DFT results

compound & space group & theory & heat of formation [eV/atom] \\
\hline
CaMgMn2Si2 & P4mm & r²SCAN & -0.37 \\